Simulation summary

Ir3Ge [I4/mcm] / r²SCAN+SOC / formation energy per atom -0.07 eV atom⁻¹
La2Lu2S4TeSe [C2] / r²SCAN+D4+SOC / formation energy per atom -2.26 eV atom⁻¹
K2AuBrCl3 [Amm2] / HSE / formation energy per atom -1.27 eV atom⁻¹
Y3Ag4InSe8 (yttrium silver indium selenide) [C2/m] / MACE-MPA-0 (machine-learned potential) / formation energy per atom -0.94 eV atom⁻¹
InGaAlSb3 [Pmm2] / PBEsol+D3(BJ) (remark: doubtful: it includes the strain energy of another functional's geometry) / formation energy per atom 0.00 eV atom⁻¹
Hf2SnN MAX phase / SevenNet-0 (machine-learned potential) / formation energy per atom -1.09 eV atom⁻¹
WRuIr2 [Cmcm] / PET-MAD-S 1.6 (machine-learned potential) / formation energy per atom -0.34 eV atom⁻¹
SrN6 (strontium nitride) [Fddd] / LDA (remark: doubtful: it includes the strain energy of another functional's geometry) / formation energy per atom -0.47 eV atom⁻¹; vs experiment: formation enthalpy 0.013 eV/atom (298 K)
Sc3Zn2Cd intermetallic [P4/mmm] / GGA-PBEsol / formation energy per atom -0.37 eV atom⁻¹
Zn3InSnSe2 (zinc indium tin selenide) [R-3m] / PET-OMat-S (machine-learned potential) / formation energy per atom -0.07 eV atom⁻¹
InGaS2Te [Cc] / GGA-PBEsol / formation energy per atom -0.52 eV atom⁻¹
ZrTaGaC (zirconium tantalum gallium carbide) [P-3m1] / r²SCAN / formation energy per atom -0.72 eV atom⁻¹
Mo6Ge2P [P-62m] / PET-OMat-S (machine-learned potential) / formation energy per atom -0.18 eV atom⁻¹
GaAl2BP4 [P3m1] / LDA / formation energy per atom -0.30 eV atom⁻¹
TmZn2 [Imma] / SevenNet-0 (machine-learned potential) / formation energy per atom -0.39 eV atom⁻¹
Sr2ZnIn3 intermetallic [Cm] / BLYP (remark: doubtful: it includes the strain energy of another functional's geometry) / formation energy per atom -0.43 eV atom⁻¹
MoAu2Ag intermetallic [P4/mmm] / MACE-MPA-0 (machine-learned potential) / formation energy per atom 0.13 eV atom⁻¹
CrMo2Fe6Si3 (chromium molybdenum iron silicide) [Immm] / GGA-PBEsol / formation energy per atom -0.27 eV atom⁻¹
LuHAt2 [P63/mmc] / optB86b-vdW (remark: doubtful: it includes the strain energy of another functional's geometry) / formation energy per atom -1.09 eV atom⁻¹
Nb4Rh4Ga2BiSb [I-4] / LDA (remark: doubtful: it includes the strain energy of another functional's geometry) / formation energy per atom -0.44 eV atom⁻¹
Hf2PtSi2 (hafnium platinum silicide) [Immm] / SevenNet-0 (machine-learned potential) / formation energy per atom -0.97 eV atom⁻¹
Y2ErAuZn2 [P-3m1] / r²SCAN / formation energy per atom -0.66 eV atom⁻¹
Cd8S6TeSe [Pm] / r²SCAN+D3(BJ)-ATM / formation energy per atom -0.79 eV atom⁻¹
Sr2ThCu2S5 (strontium thorium copper sulfide) [C2/m] / MACE-MPA-0 (machine-learned potential) / formation energy per atom -1.54 eV atom⁻¹